triclinic F7HfPb in P1 | r2SCAN meta-GGA | heat of formation -3.2 eV per atom
rhombohedral HgO3Pb in R3c | r2SCAN meta-GGA | calculated energy gap 0.0 eV
tetragonal MnNRb in P4/nmm | r²SCAN+rVV10 | heat of formation -0.4 eV per atom
hexagonal Ag2Al3AuGd3 in P-62m | r2SCAN meta-GGA | calculated energy gap 0.0 eV
Ba2AsI2 in C2/m, start: r²SCAN | GW (G0W0@r²SCAN) | calculated energy gap 2.0 eV
monoclinic Ca5Mn4O10 in C2/m | r²SCAN+U | heat of formation -2.6 eV per atom
monoclinic MgMnO4Si in Pc | DFT (PBE) | magnetic moment per atom 0.0 μB per atom
monoclinic K2OS2Ti in Cc | DFT (PBE) | magnetic moment per atom 0.0 μB per atom